Formula & Space group & System & Theory & Remark & Substitutional energy [eV] \\
\hline
MnBiNbO$_{5}$ & P1, no. 1 & Pb$_{\mathrm{Bi}}$ defect, 1 in every 4 substituted & DFT (PBEsol) & - & -0.50 \\
Ge$_{3}$Si & C2, no. 5 & As$_{\mathrm{Si}}$ defect (next to 3 Ge and 1 Si), 1 in every 6 substituted & OFR2 & doubtful: it includes the strain energy of another functional's geometry & 0.33 \\
HfSn$_{3}$S$_{4}$Se$_{4}$ & P1, no. 1 & Te$_{\mathrm{S}}$ defect (site 1 of 3), 1 in every 12 substituted & r2SCAN+D3(BJ) & - & 1.08 \\
1T-SiTe$_{2}$ & P$\bar{3}$m1, no. 164 & Mn$_{\mathrm{Si}}$ defect, 1 in every 9 substituted & HSE06 hybrid DFT & doubtful: it includes the strain energy of another functional's geometry & -1.09 \\
MoIr$_{3}$ & P6$_{3}$/mmc, no. 194 & Be$_{\mathrm{Ir}}$ defect, 1 in every 18 substituted & HSE06 hybrid DFT & - & 0.50 \\
WMoGeSi$_{3}$ & P4/mmm, no. 123 & Ta$_{\mathrm{W}}$ defect (next to 2 Ge and 8 Si), 1 in every 8 substituted & HSE06 hybrid DFT & - & -0.30 \\
W$_{4}$STe$_{7}$ & P3m1, no. 156 & Sb$_{\mathrm{Te}}$ defect (site 1 of 7), 1 in every 28 substituted & r2SCAN+rVV10 & doubtful & 1.29 \\
MgZn$_{7}$S$_{5}$Te$_{3}$ & Cm, no. 8 & Al$_{\mathrm{Zn}}$ defect (site 4 of 7), 1 in every 14 substituted & HSE06 hybrid DFT & - & 1.22 \\
Hf$_{4}$AlP & I422, no. 97 & Zr$_{\mathrm{Hf}}$ defect, 1 in every 16 substituted & HSE06 hybrid DFT & doubtful: it includes the strain energy of another functional's geometry & -0.12 \\
Nb$_{2}$Mo$_{2}$S$_{5}$Se$_{3}$ & P1, no. 1 & Te$_{\mathrm{Se}}$ defect (site 1 of 3), 1 in every 6 substituted & PET-OMat-S (machine-learned potential) & doubtful: it includes the strain energy of another functional's geometry & 0.56 \\
Ti$_{2}$Pt$_{9}$In & P4/mmm, no. 123 & W$_{\mathrm{Ti}}$ defect, 1 in every 4 substituted & r2SCAN meta-GGA & - & 3.10 \\
stannite-type Cu$_{2}$HgSiTe$_{4}$ & - & Zn$_{\mathrm{Hg}}$ defect, 1 in every 5 substituted & DFT (PBEsol) & - & -0.40 \\
YbCuSb & P6$_{3}$/mmc, no. 194 & Pd$_{\mathrm{Cu}}$ defect, 1 in every 8 substituted & BEEF-vdW & doubtful: it includes the strain energy of another functional's geometry & -0.64 \\
In$_{5}$GaAs$_{5}$Sb & Cm, no. 8 & Te$_{\mathrm{As}}$ defect (site 1 of 5), 1 in every 15 substituted & N12 & doubtful & 0.22 \\
cubic MgO$_{2}$ & - & Sb$_{\mathrm{Mg}}$ defect, 1 in every 16 substituted & SevenNet-l3i5 (machine-learned potential) & - & 3.66 \\
H6AsNO4 & I-42d & C substituting for N, 1 in 4 & MACE-MPA-0 (machine-learned potential) & doubtful: the cell's symmetry or starting geometry may have kept it from a lower structure & 2.93 \\